First-principles data

According to r²SCAN, Pb2CSn (Ama2) (under biaxial strain of +0.5% in the (001) plane) has a d_max from Sn to its first coordination shell of 2.142 Å and an out-of-plane strain normal to (001) of -0.173 %. According to r²SCAN, SnSi2 (Pmna) (+2% uniaxial strain along [010]) has a d_max from Sn to its first coordination shell of 2.830 Å and an average Poisson strain of -0.588 %.